Computed values

At the transition-state theory on HSE06-D3(BJ)//r²SCAN+rVV10 level, the reaction Mo(CO)6 → Mo(CO)5* + CO on Si(100)-(2×1), with one OH and one H on each dimer, and every OH on the same side of the row (1.18 nm² cell, gas at 10 Pa) (remark: r2SCAN+rVV10 missed its lab check on sticking probabilities) shows a common logarithm of the net per-site reaction rate in s⁻¹ at 150 °C, competition from other reactions ignored of -10.4, a common logarithm of the net per-site reaction rate in s⁻¹ at 250 °C, competition from other reactions ignored of -8.5, a common logarithm of the net per-site reaction rate in s⁻¹ at 350 °C, competition from other reactions ignored of -7.1 and a common logarithm of the net per-site reaction rate in s⁻¹ at 450 °C, competition from other reactions ignored of -6.1.